Calculations on aqueous [Hf(OH)6]²⁻ (octahedral, singlet) with ωB97M-V/SMD//B3LYP-D4 with no outer waters yield a lowest Wiberg bond order from Hf to hydroxide of 0.61 and a highest Wiberg bond order from Hf to hydroxide of 0.65.